DFT results

Within RPBE//rev-vdW-DF2, the reaction Ru(C2H5)Cp(CO)2* → Ru(C2H5)Cp(CO)* + CO* on Ru(10-11) (remark: the saddle is mainly another motion than the bond's breaking) is found to have an activation barrier relative to the adsorbed reactant of 0.13 eV and a transition-state energy referenced to the vapor-phase reactant of -0.55 eV.
the reaction SiF2* → SiF* + F* on Si-terminated MnP-type RhSi(011) (axes b < a < c) was studied in RPBE//rev-vdW-DF2, where its activation barrier relative to the adsorbed reactant equals 0.51 eV and its transition-state energy referenced to the vapor-phase reactant equals -1.43 eV.
Within optB88-vdW//rev-vdW-DF2, the surface reaction BHN(CH$_{3}$)$_{2}$_ads → BN(CH$_{3}$)$_{2}$_ads + H_ads on single-crystal W(110) (remark: the same calculation in rev-vdW-DF2 missed its lab check) is found to have an activation barrier relative to the adsorbed reactant of 0.41 eV.
Within rev-vdW-DF2, the reaction Ti(N(CH3)2)* → Ti* + N(CH3)2* on Si-terminated C49-TiSi2(021) (axes a < c < b) (remark: this method missed its lab check) is found to have an activation barrier relative to the adsorbed reactant of 1.42 eV.
SiH$_{3}$OC(CH$_{3}$)(CHC(CH$_{3}$)(O))* → acac* + SiH$_{3}$* on the Ru/Si-terminated (110) surface of CsCl-type RuSi (acac: acetylacetonate) was studied in RPBE//rev-vdW-DF2 (remark: a lower, chelated state may have been missed; it probably has a faster way to split), where its activation barrier relative to the adsorbed reactant equals 0.96 eV.
Within optB88-vdW//rev-vdW-DF2, the reaction Al(C2H5)2(acac)* → Al(C2H5)2* + acac* on Al/Rh-terminated RhAl(110) (acac: acetylacetonate) (remark: the same calculation in rev-vdW-DF2 missed its lab check; only an estimate, as no saddle converged) is found to have an activation barrier relative to the adsorbed reactant of 1.15 eV and a transition-state energy referenced to the vapor-phase reactant of -0.53 eV.
the reaction Mo(N(CH3)2)3(NH)* → Mo(HN(CH3)2)(N(CH3)2)2N* on Mo/N-terminated β-Mo2N(001) was studied in optB88-vdW//rev-vdW-DF2 (remark: the same calculation in rev-vdW-DF2 missed its lab check), where its activation barrier relative to the adsorbed reactant equals 1.47 eV.
the reaction AlH2I* → AlH2* + I* on Al/Co-terminated CoAl(110) was studied in r²SCAN+rVV10//rev-vdW-DF2 (remark: the same calculation in rev-vdW-DF2 missed its lab check; the saddle is mainly another motion than the bond's breaking; the slab's lower magnetic state isn't used), where its activation barrier relative to the adsorbed reactant equals 1.05 eV and its transition-state energy referenced to the vapor-phase reactant equals -3.08 eV.